First-principles data

In the lab, Bi2ZnO6 (P42/mnm) shows an optical gap of 1.7 eV (diffuse reflectance). Calculations on Bi$_2$ZnO$_6$ [#162] with HSE06 yield a theoretical band gap of 1.17 eV. With PBE, we obtain for BaH2 [Pnma] a theoretical least direct gap of 3.40 eV. Calculations on Hf$_5$TaOs$_3$Cu [#129] with r2SCAN yield a shear modulus of 68 GPa and a Young's modulus of 182 GPa. With r2SCAN+rVV10, we obtain for KVAs [#129] a density of 3.72 g/cm³, an energy above competing phases of 61 meV/atom, a cohesive energy of 3.48 eV/atom and a states at Fermi level of 0.29 per eV per atom. With r2SCAN, we obtain for ThCo$_3$Cu$_2$ [#191] a density of 10.22 g/cm³, an energy above competing phases of 1 meV/atom, a cohesive energy of 4.75 eV/atom and a states at Fermi level of 0.44 per eV per atom. Calculations on FeCrF$_6$ [#14] with r2SCAN+U yield a volume of 12.5 Å³/atom. Calculations on Sr$_{10}$Mn$_7$Re$_8$O$_{44}$ [#147] with r2SCAN+U yield a volume of 13.8 Å³/atom. With r2SCAN, we obtain for GaAl(BO$_3$)$_2$ [#5] a magnetic moment of 0.00 μB/atom. With r2SCAN, we obtain for LaBeAl [#187] a volume of 22.8 Å³/atom. Calculations on MnGeO$_4$ [#109] with a study of an altermagnet's splitting in HSE06 (with r2SCAN's k-mesh correction) (remark: from a coarse k-mesh) yield a mean altermagnetic splitting in HSE06 of 0.051 eV. With r2SCAN+U+rVV10, we obtain for MnF2·H2O [Amm2] a magnetic moment of 0.00 μB/atom. Calculations on Ti$_3$Ru [#223] with PBE yield a magnetic moment of 0.00 μB/atom.